monoclinic Ge13SiC2 [Cm, monoclinic] (-3% uniaxial strain along [001]) was studied in PET-MAD-S 1.6+D3(BJ) (machine-learned potential), where its V/N equals 19 Å3/atom.